Calculated properties

| formula | space group | case | functional | remark | result |
|---|---|---|---|---|---|
| amorphous gallium zinc oxide with an atomic Ga:Zn ratio of 2:1 | - | Ga atom (bonded to 4 O; 3.70 Å from the defect) at an O vacancy (charge 0; the missing O was bonded to 2 Ga and 1 Zn; nearest metals Ga at 1.4 Å, Zn at 1.7 Å, Ga at 1.8 Å, Zn at 3.3 Å and Ga at 3.5 Å) | r2SCAN | such values missed their lab check; a learned potential made the glass | nuclear quadrupole coupling constant C_Q of ⁷¹Ga 7.8 MHz; EFG tensor asymmetry 0.80 |
| SiH3CH3* → CH3* + SiH3* on Nb-precovered, Si-terminated NbSi2(10-12) (16.9 Nb/nm²) | - | cell cross-section 1.53 nm^2 | harmonic transition-state theory on RPBE//rev-vdW-DF2 | the surface itself rearranges; the layer rearranges into a lower form than its reference; an adsorbed state may be short-lived; the layer is metastable; only an estimate, as no saddle converged; may be too fast, as any rise to the separated fragments isn't counted | log10 of the reverse rate coefficient in s⁻¹ per surface site at 300 °C, for unit coverages of the reacting species 5.4 |
| Al(C2H5)Cl adsorbed on Al/Ru-terminated RuAl(110) | - | - | rev-vdW-DF2 | this method missed its lab check | formation energy relative to Al(s), CH4(g), HCl(g) and H2(g) -1.60 eV |
| amorphous In-Ga-Zn oxide (In:Ga:Zn = 2:3:1) | - | Zn atom (bonded to 5 O at 2.01 to 2.19 Å), defect-free, quenched sample 3 | r2SCAN | such values missed their lab check; a learned potential made the glass | C_Q(⁶⁷Zn) -9.3 MHz; EFG tensor asymmetry 0.85 |
| amorphous indium zinc oxide with an atomic In:Zn ratio of 2:1 | - | In atom (bonded to 5 O; 3.81 Å from the defect) at an O vacancy (charge 0; the missing O was bonded to 3 In and 1 Zn; nearest metals In at 1.7 Å, In at 2.2 Å, Zn at 2.3 Å, In at 2.7 Å and Zn at 3.4 Å) | r2SCAN | not checked against measurements; a learned potential made the glass; it may ionize in a larger cell; with the core hole its sign may differ | initial-state In 1s binding energy relative to the average for indium in the defect-free film -0.60 eV; change in the atom's initial-state In 1s binding energy on introducing the defect -0.07 eV |
| Cl diffusion along the Σ11 [1-10] symmetric tilt boundary with a (113) boundary plane in fcc Ag | - | - | r2SCAN | this method missed its lab check | substitutional chlorine energy relative to the most stable chlorine state there 0.00 eV; excess energy of the Cl_Ag–V_Ag defect complex over the most favorable Cl state there 0.29 eV; ΔE of the Cl interstitial or interstitialcy vs. the most stable Cl configuration there 1.29 eV |
| WCl6* + Si* → WCl5* + SiCl* on tetragonal WSi2(112) (Si termination, precovered with 14.5 Si per nm²) | - | cell cross-section 1.24 nm^2 | harmonic transition-state theory on rev-vdW-DF2 | this method missed its lab check on clean surfaces' barriers; the surface itself rearranges; the layer rearranges into a lower form than its reference; the search may have missed a lower arrangement of the layer | log10 of the reverse rate coefficient in s⁻¹ per surface site at 300 °C, for unit coverages of the reacting species -8.4 |
| gaseous Ni(CO)(CNMe) | - | name: carbonyl(methyl isocyanide)nickel | G0W0@ωB97X-D3(BJ)//ωB97X-D3(BJ) | not checked against measurements | EB of occupied level 1 (numbered from the HOMO, degenerate levels grouped) 6.4 eV; EB of occupied level 2 (numbered from the HOMO, degenerate levels grouped) 6.4 eV; EB of occupied level 3 (numbered from the HOMO, degenerate levels grouped) 7.0 eV; EB of occupied level 4 (numbered from the HOMO, degenerate levels grouped) 13.2 eV; EB of occupied level 5 (numbered from the HOMO, degenerate levels grouped) 13.4 eV; EB of occupied level 6 (numbered from the HOMO, degenerate levels grouped) 15.0 eV |
| CH3C(CH2)CH2 on the mixed hafnium/nitrogen-terminated HfN (100) surface | - | - | r2SCAN+rVV10//rev-vdW-DF2 | the same calculation in rev-vdW-DF2 missed its lab check | ΔE_form (ref. CH4(g) and H2(g)) 2.16 eV |
| NaCl-type CaO with 8 Zn substituted for Ca per 16 formula units | - | quasi-random site occupation (one cell), zero-stress geometry | PBEsol | not checked against measurements | total energy referenced to 0.5 NaCl-type CaO plus 0.5 wurtzite-type ZnO 191.7 meV per formula unit |
| cleavage of the Si–O bond by aqueous OH⁻ in the Si(OSiH3)F2-OSiH3 cluster model of SiO2 | - | cluster-continuum, 1 added explicit waters, etchant at 1 M, addition–elimination via an adduct | LC-ωPBE-D3(BJ)/SMD//B3LYP-D4 | this method missed its lab check; the change with temperature is unreliable; with so few waters the barrier may be far off | log10 of the per-bond transition state theory rate in s⁻¹ at 80 °C in 1 M etchant 2.7 |
| CO2 adsorbed on Ru/Si-terminated CsCl-type RuSi(110) precovered with 6.2 CO per nm² | - | 0.97 nm² cell | RPBE//rev-vdW-DF2 | the same calculation in rev-vdW-DF2 missed its lab check on clean surfaces | ΔE_ads (negative for stable adsorption) 0.10 eV; E_ads − E_ads(clean surface), positive if weaker 0.02 eV |
| the reaction TaBr5* → TaBr4* + Br* on Al-terminated Al3Ta(110) precovered with 7.2 Br per nm² | - | 1.4 nm² cell | harmonic transition-state theory on RPBE//rev-vdW-DF2 | the layer has a lower arrangement that the search missed; the surface itself rearranges; the layer rearranges into a higher form than its reference, and a lower one may exist; may include a further rebuilding of the surface; only an estimate, as no saddle converged; may be too fast, as any rise to the separated fragments isn't counted | common logarithm of the reaction probability per surface collision from the gas phase at 300 °C, layer blocking not included -19.9 |
| Ag3Sn | Pmmn | D0a structure, axes b < c < a, in shear on (001) along [010], other stresses relaxed | r2SCAN | - | true (Cauchy) shear stress when sheared by 1.4% 0.43 GPa; true (Cauchy) shear stress when sheared by 3.5% 1.05 GPa; true (Cauchy) shear stress when sheared by 7% 1.89 GPa; true (Cauchy) shear stress when sheared by 8.8% 2.19 GPa; true (Cauchy) shear stress when sheared by 10.5% 2.40 GPa; true (Cauchy) shear stress when sheared by 12.2% 2.47 GPa |
| aqueous scission of the zirconium–oxygen bond in Zr(OH)F2-OZr(OH)3 (a molecular model for ZrO2) by HF in the presence of H3O⁺ | - | 3 additional explicit water molecules, 1 M preassociated etchant, incoming ligand binds to the metal first | r2SCAN-D4/SMD//B3LYP-D4 | this method missed its lab check; includes the metal's uptake of water; the metal may hold too few waters; forms with a further bridge, which can be much lower, were left out | Gibbs free energy of association of the separated reactants into the reactant complex at 25 °C -130.0 kJ mol⁻¹; G(TS1) − G(separated reactants) for Zr–F formation at 25 °C -104.2 kJ mol⁻¹; Gibbs energy change at 25 °C from the separated reactants to the first intermediate (bond uncleaved, metal bearing a new group other than water) -164.7 kJ mol⁻¹; Gibbs energy ΔG at 25 °C of transition state 2 (2 hydrogen transfers) referenced to infinitely separated reactants -126.2 kJ mol⁻¹; ΔG(IM2) relative to isolated reactants (bond unbroken, new metal-bound group other than H₂O, T = 25 °C) -169.3 kJ mol⁻¹; ΔG(separated reactants → Zr-O cleavage TS3) at 25 °C -116.5 kJ mol⁻¹ |
| hydroxylated m-ZrO2(-111) with 4.5 bridging OH groups per nm² | - | reaction O-Hf(C5H5)(NMe2)2* + H2O → O-Hf(C5H5)(NMe2)(OH)* + HNMe2 (co-reactant's ligand exchange; following O-H* + HfCp(NMe2)3 → O-Hf(C5H5)(NMe2)2* + HNMe2; the grafted Hf is bonded to two O of the surface), periodic surface cell, 1.33 nm² | r2SCAN+rVV10 | this method missed its lab check on barriers; a higher saddle may lie on the way; the barrier may be largely the molecule's release from another site; the path ends above the lowest product, and the step's own rise may be far lower | overall barrier height, largest energy difference between any state and a later, higher one, counting desorption 1.01 eV |